{"compound": "C4H12Cl2CoN20", "space_group": "P4nc, no. 104", "system": "8 GPa", "method": "r²SCAN", "remark": "without LO-TO splitting", "ω_max(Γ) [cm^-1]": 3596}
{"compound": "double perovskite Ba2ScNbO6", "method": "DD-r2SCANH", "calculated VBM–CBM gap [eV]": 4.8}
{"compound": "Mn2Fe3Al4", "space_group": "P-3m1, no. 164", "system": "8 GPa", "method": "mBEEF", "remark": "doubtful: the cells may be in different spin or electronic states, so their differences needn't come from the stated change", "net spin moment [μB per atom]": 1.0}
{"compound": "NiCo6Ge", "space_group": "P-6m2, no. 187", "method": "LDA", "formation energy per atom [eV atom⁻¹]": -0.1}
{"compound": "As2Ga2S3Te3", "space_group": "R3m, no. 160", "system": "(0001) biaxial strain, ε = +1%", "method": "TM", "remark": "doubtful: the average over energy may be far from the value at the Fermi level itself, and can even change the other way", "mean density of states in a window of roughly ±0.2 eV centred on E_F [states/eV per atom]": 0.119}
{"compound": "Re3Pt12Ni", "space_group": "P4/mmm", "method": "MS-PBEl", "remark": "doubtful: it includes the strain energy of another functional's geometry", "formation energy per atom [eV atom⁻¹]": 0.0}
{"compound": "In4NAs3", "space_group": "P3m1, no. 156", "method": "HSE06", "calculated VBM–CBM gap [eV]": 0.0}
{"compound": "Ba4AgAuO6", "space_group": "Cmcm, no. 63", "system": "20 GPa", "method": "M08-SO", "calculated VBM–CBM gap [eV]": 5.0}
{"compound": "Sc3BiTe5Se", "space_group": "P21/m, no. 11", "method": "HSE06", "calculated VBM–CBM gap [eV]": 1.1}
{"compound": "NbRu4Al3", "space_group": "P4/mmm, no. 123", "method": "PBEsol", "elastic stiffness c33 [GPa]": 391.8, "elastic stiffness c44 [GPa]": 107.8, "ν (Hill average)": 0.289, "aggregate compressional wave velocity V_P [km s⁻¹]": 6.661, "S-wave velocity of the polycrystalline material [km s⁻¹]": 3.631, "Debye temperature Θ_D from the average sound velocity [K]": 503.2}
{"compound": "Ta3PdIr2", "space_group": "P4/mmm, no. 123", "method": "rVV10", "mean density of states in a window of roughly ±0.2 eV centred on E_F [states/eV per atom]": 0.740}
{"compound": "Al3Te2Se2", "space_group": "C2/m, no. 12", "method": "r²SCAN", "shortest center-to-vertex distance in the Al coordination polyhedron [Å]": 2.539, "longest center-to-vertex distance in the Al coordination polyhedron [Å]": 2.930}